Computed values

We ran HSE06 on GaHgSbS [R3m] and found that its computed smallest direct gap is 0.266 eV.